First-principles data

amorphous InGaZnO₄ with a low mass density of 4.75 g cm⁻³, Zn atom (bonded to 4 O; 3.15 Å from the defect) at interstitial H (charge -1; as H on metal; nearest metals In at 1.8 Å, Ga at 2.8 Å, In at 3.1 Å, In at 3.1 Å and Zn at 3.2 Å) by r²SCAN (remark: such values missed their lab check; a learned potential made the glass; usually not the lowest form at this charge) -> nuclear quadrupole coupling constant C_Q of ⁶⁷Zn -17.9 MHz, EFG asymmetry parameter η 0.60